We ran B2GP-PLYP-D3(BJ)//ωB97X-D3(BJ) on gaseous OsBr (name: osmium monobromide) (remark: not checked against measurements; includes a large, rough spin-orbit shift) and found that its vertical ionization energy is 8.43 eV, its adiabatic ionization energy is 8.42 eV, its vertical electron affinity is 1.60 eV and its adiabatic electron affinity is 1.81 eV.
When gaseous CH2I (name: iodomethyl radical) is calculated with PBE0-D3(BJ)//ωB97X-D3(BJ) (remark: not checked against measurements), the vertical ionization energy is 8.50 eV, the vertical electron affinity is 0.35 eV, the adiabatic electron affinity is 0.97 eV and the anion vertical detachment energy is 1.79 eV.
We ran CCSD(T)//ωB97X-D3(BJ) on gaseous In(vinyl)3 (name: trivinylindium) (remark: not checked against measurements) and found that its vertical ionization energy is 9.28 eV, its adiabatic ionization energy is 8.35 eV, its vertical electron affinity is 0.10 eV, its adiabatic electron affinity is 0.57 eV and its anion vertical detachment energy is 1.26 eV.
We ran B2GP-PLYP-D3(BJ)//ωB97X-D3(BJ) on gaseous PbF4 (name: lead tetrafluoride) (remark: not checked against measurements; spin-contaminated) and found that its vertical ionization energy is 15.09 eV.
We ran CCSD(T)//ωB97X-D3(BJ) on gaseous TaOF2 (name: difluorooxotantalum) (remark: not checked against measurements) and found that its vertical ionization energy is 9.45 eV, its adiabatic ionization energy is 8.97 eV, its vertical electron affinity is 1.84 eV, its adiabatic electron affinity is 1.89 eV and its anion vertical detachment energy is 1.94 eV.
When gaseous InMeEt (name: ethyl(methyl)indium) is calculated with CCSD(T)//ωB97X-D3(BJ) (remark: not checked against measurements), the vertical ionization energy is 6.66 eV, the adiabatic ionization energy is 5.77 eV, the vertical electron affinity is 0.89 eV, the adiabatic electron affinity is 1.34 eV and the anion vertical detachment energy is 1.54 eV.
We ran B2GP-PLYP-D3(BJ)//ωB97X-D3(BJ) on gaseous SiMe2(OtBu) (name: (tert-butoxo)dimethylsilicon) (remark: not checked against measurements) and found that its vertical ionization energy is 6.96 eV, its adiabatic ionization energy is 5.68 eV, its vertical electron affinity is 0.26 eV, its adiabatic electron affinity is 0.87 eV and its anion vertical detachment energy is 1.47 eV.
When gaseous IrO2H (name: hydridodioxoiridium) is calculated with PBE0-D3(BJ)//ωB97X-D3(BJ) (remark: not checked against measurements), the vertical ionization energy is 11.02 eV, the adiabatic ionization energy is 10.83 eV, the vertical electron affinity is 1.55 eV, the adiabatic electron affinity is 1.94 eV and the anion vertical detachment energy is 2.32 eV.